Simulation summary

Tl<sub>3</sub>CaMn<sub>2</sub>Cl<sub>9</sub> (P-3m1) was studied in r²SCAN+U+rVV10, where its Tl 6s PDOS per atom integrated over occupied states equals 2.0, its DOS-weighted average of E − E<sub>VBM</sub> over occupied Tl 6s states equals -3.31 eV, its Tl 6p PDOS per atom integrated over occupied states equals 0.6, its Mn 3d PDOS per atom integrated over occupied states equals 5.2, its DOS-weighted average of E − E<sub>VBM</sub> over occupied Mn 3d states equals -2.39 eV and its Cl 3p PDOS per atom integrated over occupied states equals 5.6.
Within r2SCAN meta-GGA, Pd<sub>5</sub>Sb<sub>2</sub>Se<sub>2</sub> (C2/m) is found to have an interband imaginary permittivity ε″ at 0.5 eV of 72, an interband imaginary permittivity ε″ at 0.75 eV of 71, an interband imaginary permittivity ε″ at 1 eV of 48, an interband imaginary permittivity ε″ at 1.25 eV of 39, an interband imaginary permittivity ε″ at 1.5 eV of 31 and an interband imaginary permittivity ε″ at 2 eV of 17.